We ran DFT (LDA) on SrNi$_2$Cd (space group R$\bar{3}$m) (remark: doubtful) and found that its average Fermi velocity is 5.029 10⁵ m/s. When Pt$_2$AgZn (space group P4/mmm) is calculated with hybrid DFT (HSE06) (remark: doubtful), the average Fermi velocity is 11.65 10⁵ m/s.